Pt2Ge (001) surface [I4/mmm, tetragonal] by DFT (r2SCAN) → work function Φ 5.09 eV
Mg2BiI [I-42d] by r2SCAN+rVV10 → ρ_calc 4.35 g/cm3, energy relative to competing phases 154 meV/atom, cohesive energy 2.39 eV/atom